r2SCAN ΔSCF on r2SCAN+rVV10 geometries predicts that a surface Si atom (bonded to 2 Si, and to O of the adsorbate; 0.3 Å below the adsorbate-free surface's top heavy atom; one of 2 alike) beside reacted RuO4 (inserted into a surface Si-Si bond) on bare Si(100) p(2×2) surface with tilted dimers (coverage 0.85 per nm²) (remark: its lab check passed, but had no case like this; other products may be lower) has a Si 2p3/2 BE (vs. E<sub>vac</sub> of the adsorbate-free surface, one-point calibration to experiment) of 105.06 eV, a binding energy offset of the silicon 2p3/2 photoemission peak from the substrate's own peak of 0.82 eV, an initial-state contribution to the Si 2p3/2 core-level shift relative to the substrate peak of 0.58 eV and a Si 2p3/2 core-level shift from the substrate line (final-state part only) of 0.24 eV.
HSE06 ΔSCF on r2SCAN+rVV10 geometries predicts that a surface Si atom (bonded to 3 N, and to C of the adsorbate; 0.1 Å below the adsorbate-free surface's top heavy atom) beside reacted C2H6 (split into C2H5 (on Si) and H (on N)) on bare β-Si3N4(0001) (coverage 0.67 per nm²) (remark: its lab check passed, but had no case like this; the surface is metastable, as it has a lower form; other products may be lower) has a Si 2p3/2 BE (vs. E<sub>vac</sub> of the adsorbate-free surface, one-point calibration to experiment) of 105.92 eV and a binding energy offset of the silicon 2p3/2 photoemission peak from the substrate's own peak of -0.89 eV.
PBEsol ΔSCF on r2SCAN+rVV10 geometries predicts that a surface Si atom (bonded to 4 O, and to N of the adsorbate; 1.2 Å below the adsorbate-free surface's top heavy atom) beside intact adsorbed Hf(NEt2)4 on amorphous SiO<sub>2</sub> bearing 4.1 fluorine atoms per square nanometer (coverage 0.69 per nm²) (remark: its lab check passed, but had no case like this; one small patch, and a learned potential made the glass; the surface is metastable, as it has a lower form) has a Si 2p3/2 BE (vs. E<sub>vac</sub> of the adsorbate-free surface, one-point calibration to experiment) of 108.76 eV and a binding energy offset of the silicon 2p3/2 photoemission peak from the substrate's own peak of -0.49 eV.